MnP-type NiSi [Pnma], (100) slab, 10.4 Å thin film; revPBE (remark: doubtful: it includes the strain energy of another functional's geometry); surface energy γ: 2.05 J/m^2
Al₂GeSiO₇ [Cm], (010) slab, 3.9 Å thin film; MACE-MPA-0+D3(BJ) (machine-learned potential) (remark: doubtful: the cell's symmetry or starting geometry may have kept it from a lower structure); surface energy γ: 2.36 J/m^2
ordered ZnS₀.₂Se₀.₄Te₀.₄ [R3m], (112̄0) slab, 6.2 Å thin film; LDA (remark: doubtful: it includes the strain energy of another functional's geometry); surface energy γ: 0.44 J/m^2
PtPdSi4 [R-3m], (11-20) surface, 4.4 Å film; PBE; surface energy γ: 0.86 J/m^2
ZrPtSi2 [Pmc21], (010) surface, 13.8 Å film; r2SCAN (remark: doubtful: it includes the strain energy of another functional's geometry); surface energy γ: 2.45 J/m^2
Ga₂CS [R3m], (112̄0) slab, 7.0 Å thin film; PET-MAD-S 1.6 (machine-learned potential); surface energy γ: 1.11 J/m^2
ordered Hf₀.₅Zr₀.₅N [C2/m], (010) slab, 6.5 Å thin film; r2SCAN (remark: doubtful: it includes the strain energy of another functional's geometry); surface energy γ: 2.92 J/m^2
α-cristobalite SiO2 [P41212], (001) surface, 8.8 Å film; vdW-DF-cx (remark: doubtful: it includes the strain energy of another functional's geometry); surface energy γ: 2.07 J/m^2; vs observed: SiO2 (amorphous): mean surface energy = 0.26 J/m² (296 K, total surface energy, anhydrous, heat of solution)